IrNiFe2Ag3 in Cm by HSE06 -> magnetization M 1.20 μB per atom
BaCrV2O8 in P-3m1 by AM05 -> magnetization M 0.17 μB per atom